First-principles data

amorphous SiO2 with 4.1 OH per nm², bis(cyclopentadienyl)ruthenium adsorbed on a full inhibitor layer of acetic acid (bound by AcOH + OH* → C2H3O2* + H2O; 3.4 per nm²), 1.45 nm² cell by transition-state theory on ωB97M-V//r²SCAN+rVV10 (remark: not checked against measurements; one patch of a glass that a learned potential made; the slab has a lower form; with estimated vibrations) → Arrhenius Ea for molecular desorption at 250 °C 0.64 eV, lg(k_des/s⁻¹), molecular desorption, T = 150 °C 8.7, lg(k_des/s⁻¹), molecular desorption, T = 250 °C 10.1, lg(k_des/s⁻¹), molecular desorption, T = 350 °C 11.1